DFT results

Calculations on Y$_{5}$LaN$_{6}$ (#12) with PBEsol yield a volume of 15.0 Å³/atom.
With HSE06, we obtain for MoKCs$_{2}$Br$_{4}$Cl$_{2}$ (#139) a volume of 36.2 Å³/atom.
With PBEsol, we obtain for BiCa$_{2}$KO$_{5}$ (#71) a volume of 15.4 Å³/atom.
With MACE-MPA-0 (machine-learned potential), we obtain for Ga$_{3}$PAs$_{2}$ (#9) a volume of 22.6 Å³/atom.